First-principles data

When AuNaCs2O (space group P4/mmm) is calculated with r2SCANh, the calculated Eg (direct) is 1.611 eV.
When Cd2SeTe (space group I-42d) is calculated with HSE06, the calculated Eg (direct) is 1.407 eV.
When AgPF4 (space group P4/mmm) is calculated with r2SCAN+SOC, the calculated Eg (direct) is 1.564 eV.
We ran HSE06 on TlPtHfLi (space group F-43m) and found that its calculated Eg (direct) is 2.210 eV.
When GeSiC2 (space group P-4m2) (2 GPa) is calculated with GLLB-SC, the calculated Eg (direct) is 2.904 eV.
When cubic BAs (space group F-43m) (3 GPa) is calculated with AM05, the calculated Eg (direct) is 3.256 eV. Experimentally, BAs (F-43m) at ambient pressure has a smallest direct gap of 4.12 eV (298 K, ellipsometry).
We ran B3PW91 on TiHfMg2N4 (space group P2/m) and found that its calculated Eg (direct) is 1.975 eV.
We ran optB86b-vdW on PdPtS4 (space group P2_1/c) and found that its calculated Eg (direct) is 1.083 eV.
We ran RS-DDH on IrAuS2 (space group R-3m) ([0001] axis strained uniaxially by -1%) and found that its calculated Eg (direct) is 2.202 eV.
When NaCsSeF6 (space group P312) ((0001) biaxial strain, ε = -1%) is calculated with HSE06, the calculated Eg (direct) is 5.892 eV.
When BSe (space group R-3m) is calculated with HSE06+D3(BJ), the calculated Eg (direct) is 3.960 eV.
We ran HSE06 on CdNaKS2 (space group I-4m2) and found that its calculated Eg (direct) is 2.448 eV and its harmonic average of the effective mass of holes over crystal directions is 0.868 m0.